Calculated properties

[r2SCAN+rVV10//rev-vdW-DF2] surface reaction Si2H6_ads → SiH3SiH2_ads + H_ads on Mo(110) with 6.2 × 10¹⁴ cm⁻² of preadsorbed I, 1.12 nm² cell (remark: the same calculation in rev-vdW-DF2 missed its lab check on clean surfaces' barriers; it may split as it lands; the saddle is mainly another motion than the bond's breaking; a reactant or product has no intact minimum): forward activation barrier from the adsorbed reactant = 0.09 eV
[HSE06 on r2SCAN geometries] additional yttrium atom in the amorphous HfO2 matrix, Fermi level at mid-gap (remark: not checked against measurements; a learned potential made the glass): stable charge state q = 3 e
[TASK] C_i point defect near the interface of a-Al2O3 on a-InGa3Zn2O8, 0.8 Å into the amorphous InGa3Zn2O8 from interface 2, bonded to 1 Ga + 2 O at charge +2, bonded to 1 Ga + 1 In + 1 O at charge 0 (remark: one site in one model; the glass itself may hold the carrier; includes a wider rearrangement of the stack; the same calculation in HSE06 missed its lab check): (+2/0) charge transition level above the VBM of amorphous InGa3Zn2O8 = 2.63 eV
[RPBE on rescaled r2SCAN geometries] NbSi2 in P6222, free-standing 1.18 nm diameter [2-1-10] nanowire, 36 atoms per repeat, as Nb12Si24 (remark: this method missed its lab check on elements' work functions; partly reconstructed from the ideal cut): electron work function = 4.06 eV
[HSE06 on r2SCAN+rVV10 geometries] planar-constrained hexagonal h-AlN with 8.33% of the cations replaced by Mg and 8.33% by Hf, clamped to the wurtzite phase's (0001) plane at -1% biaxial strain, one quasi-random Al40Mg4Hf4N48 cell (remark: this method missed its lab check): calculated band gap (counting any defect levels) = 3.08 eV
[HSE06 on r2SCAN geometries] a-In-Zn-O (cation ratio In:Zn = 1:2), Zn atom (bonded to 4 O; 3.59 Å from the defect) at interstitial H (charge -1; as a hydroxyl; nearest metals Zn at 2.3 Å, Zn at 2.4 Å, In at 2.8 Å, Zn at 3.0 Å and In at 3.0 Å) (remark: such values missed their lab check; a learned potential made the glass; it may ionize in a larger cell; metals trap two of the electrons, and in HSE06 such forms are almost never as stable as charge +1): C_Q (e²qQ/h) of ⁶⁷Zn = 8.6 MHz
[r2SCAN+rVV10] hydroxylated monoclinic ZrO2 (-111) with a bridging OH density of 4.5 nm⁻², reaction O-H* + ZnEt2 → O-ZnEt* + C2H6 (first ligand exchange), 1.33 nm² cell (remark: not checked against measurements): ΔE from infinitely separated reactants to infinitely separated products = -1.32 eV, E_rxn at the preferred site among those considered (non-interacting reactants to non-interacting products) = -1.81 eV, reaction energy ΔEr before product desorption, referenced to the separated reactants = -1.60 eV, gaseous product desorption energy = 0.28 eV
[r2SCAN meta-GGA] hexagonal Ru in P63/mmc, complex of two manganese atoms replacing two ruthenium atoms, 96-site supercell, 3.78 Å apart, on lattice sites 3.79 Å apart, sharing 4 host neighbours, parallel moments (remark: this method missed its lab check on indium's pairs in Cu and Ag; the functionals find different magnetic states; this functional magnetizes the host in some of these cells, perhaps spuriously): binding energy (positive for attraction) = 0.025 eV
[HSE06 hybrid DFT] BN in F-43m, C on N's site next to Mg on B's site, charge +1, spin 1/2, about C1 symmetry, nucleus: N with 4 B at 1.55 to 1.57 Å, 2.39 Å from the atom with the most spin (remark: probably depends on the cell's size): p contribution to the site's PAW-sphere spin magnetisation = 0.050 electrons
[r2SCAN+rVV10] clean rutile-TiO2(110) slab, N atom (in C6H18HfN3; bonded to 2 C and Hf) of reacted Hf(NMe2)4 (split into C6H18HfN3 (on O and Ti) and C2H6N (on Ti)), coverage 0.87 per nm² (remark: other products may be lower): r(N-C) = 1.45 Å, r(N-Hf) = 2.03 Å, height relative to the topmost heavy atom of the surface before adsorption = 2.9 Å
[r2SCAN meta-GGA] a-In-Zn-O (cation ratio In:Zn = 1:3), Zn atom (bonded to 4 O; 3.76 Å from the defect) at interstitial H (charge +1; as a hydroxyl; nearest metals Zn at 2.2 Å, Zn at 2.3 Å, Zn at 2.5 Å, Zn at 2.7 Å and Zn at 2.7 Å) (remark: such values missed their lab check; a learned potential made the glass): C_Q (e²qQ/h) of ⁶⁷Zn = 18.1 MHz, asymmetry parameter of the nuclear quadrupole interaction = 0.37
[r2SCAN+rVV10] short-circuited Ru(0001)/Pca2_1-Hf0.5Zr0.5O2(111)/Ru(0001) heterostructure, 6 cation planes thick, ordered alloy, hcp Ru strained to fit the film, abrupt single-domain model, polarization counted from cubic fluorite, with Ta in place of the metal of the electrode's first plane at its top interface, polarized away from the top interface, at the interface that the polarization points toward (remark: not checked against measurements; an electrode reconstructed): interfacial separation (outermost film cations to first electrode plane) = 2.77 Å, out-of-plane buckling of the electrode's atomic layer adjacent to the film = 0.15 Å, σ_Bader (electrode half next to the interface) = -0.88 e/nm², mean QTAIM charge of the outermost O atoms in the film = -1.27 e, maximum O–cation rumpling at the film's termination (positive for O outward) = 0.76 Å
[ωB97M-V/C-PCM//B3LYP-D4] the aqueous cleavage of the Ge-O bond of Ge(OH)F2-OSiH3 (a cluster model of SiGe's oxide) by acid hydrolysis with H3O⁺, 3 further explicit waters, etchant at 1 mol/L, associative path (remark: this method missed its lab check; probably too high, as the hydronium must stay beside the bond): maximum Gibbs energy rise from the reactants or any minimum to a later transition state at 25 °C = 65.0 kJ/mol, decadic logarithm of the Eyring–Polanyi rate per bond in s⁻¹ at 25 °C with etchant at 1 mol dm⁻³ = 1.4
[r2SCAN meta-GGA] initially clean asymmetric-dimer Si(100)-p(2×2) with H added to a coverage of 6.8 × 10¹⁴ atoms/cm², recoil ejection of H from the surface, kick along the outward normal to the H atom, which has 1 H-Si bond to the surface and is outermost, 1.18 nm² cell at 0 K (remark: Bader's method divides the host's own bonds unreliably): mean Bader charge on the bonded Si neighbors before the kick = 0.61 e
[harmonic transition-state theory on RPBE//rev-vdW-DF2] reaction SiH2SiH2* → 2 SiH2* on Si-terminated Mo3Si(110) precovered with 5.9 O per nm², 1.35 nm² cell (remark: the layer rearranges into a higher form than its reference, and a lower one may exist; the saddle has no imaginary mode on a rigid slab): log10(k_rev/s⁻¹) at 300 °C, per site at unit coverages = 7.9
[LAK on r2SCAN geometries] a-In-Ga-O (cation ratio In:Ga = 3:1), In atom (bonded to 6 O; to 5 O without the defect; 3.23 Å from the defect) at interstitial H (charge -1; as a hydroxyl; nearest metals In at 2.5 Å, In at 2.5 Å, In at 2.6 Å, In at 2.8 Å and In at 3.2 Å) (remark: such values missed their lab check, which had only other elements; a learned potential made the glass; metals trap two of the electrons, and in HSE06 such forms are almost never as stable as charge +1; includes a lasting rearrangement of the glass): nuclear quadrupole interaction constant C_Q(¹¹⁵In) = -154 MHz
[GGA-PBEsol] Hf0.5Zr0.5O2 (polar orthorhombic Pca2₁) doped with Ag on 6.25% of the cation sublattice and charge-balanced by vacancies on 4.69% of O sites, stress-free, one quasi-random Hf15Zr15Ag2O61 cell, single domain, axis 1 the long one and 3 along the polarization as counted from fluorite (remark: not checked against measurements): elastic constant C44 = 60 GPa, elastic constant C55 = 63 GPa, elastic constant C66 = 84 GPa
[r2SCAN meta-GGA] amorphous mixed oxide of indium, gallium and zinc in the atomic proportions 2:1:3, Ga atom (bonded to 5 O; 3.76 Å from the defect) at interstitial H (charge -1; as a hydroxyl; nearest metals Zn at 2.3 Å, In at 2.5 Å, Zn at 2.6 Å, In at 2.8 Å and In at 2.8 Å) (remark: such values missed their lab check; a learned potential made the glass; it may ionize in a larger cell; metals trap two of the electrons, and in HSE06 such forms are almost never as stable as charge +1): C_Q(⁷¹Ga) = 10.4 MHz, asymmetry parameter of the nuclear quadrupole interaction = 0.66
[r2SCAN+rVV10] bare GaN(10-10), surface N atom (bonded to 3 Ga, and to S of the adsorbate; 0.1 Å above the adsorbate-free surface's top heavy atom) beside reacted SF6 (split into F3S (on N), F (on N) and 2 × F (on Ga)), coverage 1.01 per nm² (remark: other products may be lower): smallest bond length d(N–Ga) = 1.95 Å, longest N–Ga bond = 2.00 Å, N(surface)-S(adsorbate) bond distance = 1.84 Å
[transition-state theory on PBEsol] isolated Co adatom on Ta(110) with 25% Mn in the top layer (remark: not checked against measurements; the adatom is partly embedded, or the surface buckles under it; functionals disagree on its spin; the clean slab's structure differs between functionals; the added element's arrangement is assumed; the prefactor is assumed, and may be tenfold off): surface exchange rate per path for the adatom at 25 °C = 1.2e+08 s⁻¹, surface exchange rate per path for the adatom at 100 °C = 1e+09 s⁻¹, surface exchange rate per path for the adatom at 250 °C = 1.2e+10 s⁻¹, surface exchange rate per path for the adatom at 400 °C = 4.6e+10 s⁻¹
[r2SCAN meta-GGA] a-In-Ga-O (cation ratio In:Ga = 1:5), In atom (bonded to 6 O; to 5 O without the defect; 2.57 Å from the defect) at interstitial H (charge +1; as a hydroxyl; nearest metals Ga at 2.5 Å, In at 2.6 Å, Ga at 2.6 Å, In at 2.6 Å and Ga at 2.7 Å) (remark: not checked against measurements; a learned potential made the glass; without the cell's charged background, about 0.2 eV higher per unit of positive charge; with the core hole its sign may differ): initial-state In 1s binding energy relative to the average for indium in the defect-free film = 0.12 eV, In 1s binding energy shift in the initial-state approximation, relative to the same atom without the defect = 0.21 eV
[harmonic transition-state theory on RPBE//rev-vdW-DF2] the reaction IrH(CO)4* → Ir(CO)4* + H* on Ir(111) precovered with 5.8 NH per nm², 1.03 nm² cell (remark: the layer rearranges into a higher form than its reference, and a lower one may exist; an adsorbed state may be short-lived; may be too fast, as any rise to the separated fragments isn't counted): log10 of the forward rate coefficient in s⁻¹ at 200 °C = 12.4, log10 of the forward rate coefficient in s⁻¹ at 300 °C = 12.6, log10 of the forward rate coefficient in s⁻¹ at 400 °C = 12.7
[CCSD(T)//ωB97X-D3(BJ)] gas-phase dissociative ionization e⁻ + Ru(dmae) → Ru⁺ + dmae + 2 e⁻, dmae: 2-dimethylaminoethoxo (remark: not checked against measurements; a large triples correction; a ground state's spin is unsure; spin-contaminated; an atom's spin-orbit lowering may be too small): 0 K thermochemical threshold energy = 10.64 eV
[rev-vdW-DF2//r2SCAN+rVV10] Ni(111) with its terrace covered by 1.2 Cl per nm², etch step *NiCl + *Cl → NiCl2(g) (the Ni is an adatom, and takes Cl from the terrace), 0.83 nm² cell (remark: not checked against measurements; a higher saddle may lie on the way; the open-shell product is less sure): overall activation barrier including product desorption (maximum energy increase from any state to a subsequent one) = 3.11 eV
[LAK on r2SCAN geometries] amorphous In-Ga-Zn oxide (In:Ga:Zn = 3:2:1), H atom (neighbours In at 1.77 Å (which has 5 O), Ga at 1.87 Å (4 O); nearest O at 2.42 and 2.43 Å; H at 2.13 Å) at an O vacancy holding two H (charge 0; as two H on metals; the missing O was bonded to 3 In and 1 Ga; nearest metals In at 2.1 Å, Ga at 2.2 Å, In at 2.4 Å, In at 2.4 Å and Ga at 3.7 Å) (remark: such values missed their lab check, which had only other elements; a learned potential made the glass): ²H quadrupolar coupling constant (C_Q) = 0.076 MHz, asymmetry parameter of the nuclear quadrupole interaction = 0.09
[rev-vdW-DF2//r2SCAN+rVV10] (10-10) LaCl3, reaction La* + 3 Cl* + 2 CH3COOH(g) → La vacancy + LaCl(CH3COO)2(g) + 2 HCl(g) at a top La atom (originally bonded to 8 Cl), 1.96 nm² cell (remark: r2SCAN+rVV10 missed its lab check on which materials etch): overall reaction energy per atom removed = 4.05 eV
[PBE0-D3(BJ)/SMD//B3LYP-D4 with 12 explicit outer waters] reaction [Sr(H2O)9]²⁺ + C4H4O6²⁻ ⇌ [Sr(C4H4O6)(H2O)6] + 3 H2O in aqueous solution, ligand, in any protonation state: L-tartrate (remark: the same calculation in ωB97M-V/SMD missed its lab check; the method's mean absolute error on like measurements is 3.3 log units): log₁₀ K_bind (25 °C) = 4.0
[rev-vdW-DF2] splitting of surface-bound SiBrCl2 into surface-bound SiBrCl and one chlorine adatom on the molybdenum/silicon-terminated (110) face of tetragonal MoSi2 (remark: this method missed its lab check): forward activation barrier from the adsorbed reactant = 0.12 eV
[HSE06 hybrid DFT] N vacancy near the interface of SiO2 on Si3N4 (model 2), 0.0 Å into the amorphous Si3N4 from interface 1 (remark: one site in one model; a metastable level; the glass itself may hold the carrier; the defect moves or rebonds away from this site; its rebonding leaves an atom further out short of a bond; this method missed its lab check): (+2/+1) charge transition level above the VBM of amorphous Si3N4 = 0.24 eV
[HSE06 ΔSCF on r2SCAN+rVV10 geometries] a-InGaZnO4 functionalized with OH at 6.9 groups/nm², Hf atom (in C4H13HfN2O; bonded to O and 2 N, and to 2 O of the surface) of the adsorbed product of the step O-Hf(NMe2)3* + H2O → O-Hf(NMe2)2(OH)* + HNMe2 (earlier: Hf(NMe2)4 binds at O-H and loses NMe2 as HNMe2), coverage 0.86 per nm² (remark: its lab check passed, but had no case like this; one small patch, and a learned potential made the glass; the surface is metastable, as it has a lower form; its calibration, in a metal, may not carry over; the product may have lower forms; less sure for a transition metal in a compound): EB(Hf 4f7/2) (adsorbate-free surface E_vac = 0, calibrated to one experimental line) = 20.72 eV
[r2SCAN+rVV10 on rev-vdW-DF2 geometries] unmodified aluminum (111), ordered monolayer of the amine C10H6F17N (R-NH2 → RNH2*, R = 1H,1H,2H,2H-perfluorodecyl) (remark: this kind of calculation missed its lab check): surface density that minimises the energy per adsorbed molecule (2.42, 2.9 and 3.63 compared) = 2.42 molecules/nm²
[r2SCAN+rVV10] α-cristobalite SiO2(101) with 4.9 single silanols per nm², gain peak (mostly the O-H stretch of hydrogen-bonded OH bonded to Si; the lower in wavenumber of 2 such) in the infrared difference spectrum (after less before, reacting groups only, field normal to the surface, 20 cm-1 line width) of the step O-SiMe3* + SiH(NMe2)3 → O-SiH(NMe2)2* + SiMe3(NMe2) (earlier: SiMe3(NMe2) binds at O-H and loses NMe2 as HNMe2), 1.6 nm² cell (remark: not checked against measurements; the product may have lower forms): per-cell gain in infrared absorption intensity, given as that of one equally tall line = 770 km/mol